Computed values

MoOF4* → MoOF3* + F* on Mo(111) / harmonic transition-state theory on RPBE//rev-vdW-DF2 (remark: it probably has a faster way to split) / log10 of the forward rate constant in s⁻¹ (200 °C): 11.8 / log10 of the forward rate constant in s⁻¹ (300 °C): 12.0 / log10 of the forward rate constant in s⁻¹ (400 °C): 12.2 / log10 of the backward rate constant in s⁻¹ (300 °C, per site at unit coverages): 0.2 / log10 of the reaction probability per collision from the gas (300 °C): 0.0
surface reaction CHCH2OH* + O* ⟶ CCH2OH* + OH* on the Ru(0001) slab / harmonic transition-state theory on r2SCAN+rVV10//rev-vdW-DF2 (remark: the same calculation in rev-vdW-DF2 missed its lab check on barriers) / log10 of the forward rate constant in s⁻¹ (200 °C, per site at unit coverages): -2.4 / log10 of the forward rate constant in s⁻¹ (300 °C, per site at unit coverages): 0.4 / log10 of the forward rate constant in s⁻¹ (400 °C, per site at unit coverages): 2.4 / log10 of the backward rate constant in s⁻¹ (300 °C, per site at unit coverages): 2.2
the reaction Sc(CH3CH(CH2)CH3)Cp2* + H* → ScCp2* + CH3CH(CH3)CH3* on Al/Sc-terminated Al3Sc(111) / harmonic transition-state theory on rev-vdW-DF2 (remark: this method missed its lab check on barriers; a pose with a barely broken bond is lower) / log10 of the forward rate constant in s⁻¹ (200 °C, per site at unit coverages): 3.2 / log10 of the forward rate constant in s⁻¹ (300 °C, per site at unit coverages): 5.0 / log10 of the forward rate constant in s⁻¹ (400 °C, per site at unit coverages): 6.3
CHNH(a) → CH(a) + NH(a) at the Si-terminated CoSi2(111) surface / harmonic transition-state theory on rev-vdW-DF2 (remark: this method missed its lab check on barriers) / log10 of the forward rate constant in s⁻¹ (200 °C): -1.1 / log10 of the forward rate constant in s⁻¹ (300 °C): 1.5 / log10 of the forward rate constant in s⁻¹ (400 °C): 3.3 / log10 of the backward rate constant in s⁻¹ (300 °C, per site at unit coverages): 9.3